Simulation summary

Task: estimate the r2SCAN meta-GGA result for Ga2Hf5C3 in #166 (+1.6% biaxial strain in the (10-10) plane, other dimensions held).
Answer: density of states within about 0.2 eV of the Fermi level 0.245 states/eV per atom, energy relative to the unstrained cell 9.329 meV/atom and mean in-plane stress, positive in tension 5.891 GPa

Task: estimate the EV93 result for Ni5Fe in #123 (+3% biaxial strain in the (001) plane).
Answer: density of states within about 0.2 eV of the Fermi level 1.217 states/eV per atom, spin polarisation near the Fermi level -73.29 % and largest spin moment on one atom 2.704 μB

Task: estimate the DFT (PBEsol) result for NbTaSi3C5 in P3m1.
Answer: density of states within about 0.2 eV of the Fermi level 0.384 states/eV per atom

Task: estimate the WC result for WGaP in C2.
Answer: density of states within about 0.2 eV of the Fermi level 0.288 states/eV per atom

Q: What does r2SCAN meta-GGA give for W2Mo in Cmcm (+2.4% biaxial strain in the (001) plane, other dimensions held)?
A: The density of states within about 0.2 eV of the Fermi level is 0.448 states/eV per atom and the mean in-plane stress, positive in tension is 14.79 GPa.

Task: estimate the HSE03 result for kotulskite (PdTe) in #194 (+3.38% shear strain between [1-100] and [0001]).
Answer: density of states within about 0.2 eV of the Fermi level 0.386 states/eV per atom and mean Fermi velocity 6.666 10⁵ m/s

Task: estimate the DFT (PBEsol) result for Ga2Mn5C3 in #166.
Answer: density of states within about 0.2 eV of the Fermi level 0.618 states/eV per atom, spin polarisation near the Fermi level -20.79 % and largest spin moment on one atom 2.016 μB

Task: estimate the MS-PBEl result for TiMo2Al2 in P4/mbm (-3.6% biaxial strain in the (110) plane).
Answer: density of states within about 0.2 eV of the Fermi level 0.351 states/eV per atom